formula; symmetry; theory; remark; calculated energy gap [eV]
zirconium iron germanide (Zr₃Fe₈Ge); R3m; DFT-HSE06; -; 0.00
monocalcium silicate; C2/c; DFT-r2SCAN; -; 5.53
CoPb₂PoO₆; P-1; DFT-HSE06; -; 1.17
ReSr₂O₃N; Cmcm; DFT-HSE06; -; 0.00
cesium sodium titanium fluoride (Cs₂NaTiF₆); C2/m; DFT-HSE06; -; 3.26
TlErCdCl6; P-31c; DFT-HSE06; 4f levels left out; 4.70
ZnCu₂SiTeSe₃; Cm; DFT-HSE06; -; 1.34
Cs₂BH₄; P2₁/m; DFT-HSE06; -; 0.00